OFR2 run on Zr2RhNiCu2In2 (P-4m2), neutral Ni-on-Cu antisite (site 1 of 2), 32-atom cell finished: density of states within about 0.4 eV of the Fermi level = 0.590 states/eV per atom
GGA-PBEsol run on Fe2Ce2O3S2 (No. 139), (100) surface plane, 7.8 Å thick film finished: spin polarisation near the Fermi level = -71.18 %, largest spin moment on one atom = 2.796 μB
HSE run on PbLi2GeCl6 (No. 146), point defect Ni_{Li} (site 1 of 2), 1/6 substitution finished: calculated gap between filled and empty levels = 2.029 eV, net spin moment of the cell = 1 μB, largest spin moment on one atom = 0.956 μB
mBEEF run on Ba4SbBr5 (No. 12), (010) surface plane, 9.8 Å thick film finished: calculated band gap = 1.72 eV
r2SCAN+SOC run on TiNb3C2Ge2 (No. 156), point defect C_{i} (q = 0), supercell size: 32 atoms finished: density of states within about 0.4 eV of the Fermi level = 0.407 states/eV per atom
HSE run on Cu4Ru5NiIr2 (No. 8) finished: density of states within about 0.4 eV of the Fermi level = 0.684 states/eV per atom, energy of mixing from IrNi3Cu2 and IrRu3Cu2 in the P-3m1 structure = 65.70 meV/atom
r²SCAN run on Zr3SiN (No. 63) finished: volume = 16.6 Å³ per atom
GGA-PBEsol run on Y3CBi (No. 127), (101) surface plane, 7.9 Å thick film finished: density of states within about 0.2 eV of the Fermi level = 0.769 states/eV per atom
PET-OMat-S (machine-learned potential) run on SnAg2Se3 (No. 44), (010) surface plane, 12.6 Å thick film finished: surface energy = 0.15 J/m²
HSE run on Zr3CuAl3Si2 (P-62m), (10-10) surface, 5.8 Å film finished: work function = 3.37 eV
MS1 run on ordered PtTe1.5Se0.5 (No. 26) finished: calculated band gap = 0.00 eV
r2SCAN+rVV10 run on CaRuFeSi2 (I-4m2), neutral Si vacancy, 25-atom cell finished: spin polarisation near the Fermi level = -22.20 %, net spin moment of the cell = 8.668 μB, largest spin moment on one atom = 2.660 μB
GGA-PBEsol run on Al3Zn3Ta2 (No. 47), point defect Ag_{Zn} (next to 4 Al, 4 Ta and 4 Zn), 1/12 substitution finished: density of states within about 0.4 eV of the Fermi level = 0.314 states/eV per atom
PET-OMat-S (machine-learned potential) run on Al5W2 (No. 127) finished: volume = 16.4 Å³ per atom
HSE run on PdSc3O (No. 140), (100) surface plane, 9.0 Å thick film (remark: doubtful: it includes the strain energy of another functional's geometry) finished: surface energy = 1.45 J/m²
r2SCAN+SOC run on SnNiNb (No. 194), point defect In_{Sn}, 1/12 substitution finished: density of states within about 0.4 eV of the Fermi level = 0.773 states/eV per atom
vdW-DF2 run on Ni9ZrMg2 (No. 166) (remark: doubtful) finished: spin polarisation near the Fermi level = -4.08 %, largest spin moment on one atom = 0.068 μB
HSE run on ordered ZrSe0.5Te1.5, sheet finished: calculated gap between filled and empty levels = 0.121 eV
PET-OMAD-S (machine-learned potential) run on Li4YLu3Pt4Ge4 (P-43m) finished: energy of formation = -0.84 eV per atom
WC run on Ti2WRu (P4/mmm) finished: density of states within about 0.2 eV of the Fermi level = 0.778 states/eV per atom, mean Fermi velocity = 5.011 10⁵ m/s
GGA-PBEsol run on PtSiS (No. 29), (100) surface plane, 11.5 Å thick film (remark: doubtful: the k-points may have missed a band edge, or a crossing of bands) finished: calculated smallest direct gap = 0.375 eV
r²SCAN run on ordered AgBr0.75I0.25 (No. 121), point defect V_{I} (q = 0), 32-atom cell, μi = μi(pure element) (remark: doubtful: the cell, or its vacuum, may be too small for this result) finished: defect formation energy = 2.55 eV
r²SCAN run on Ga8Ni4Ca (No. 12) finished: lattice constant a = 9.918 Å, lattice constant b = 8.508 Å, lattice constant c = 5.111 Å
GGA-PBEsol run on Nb6Mo5Pt (Immm) finished: volume = 16.3 Å³ per atom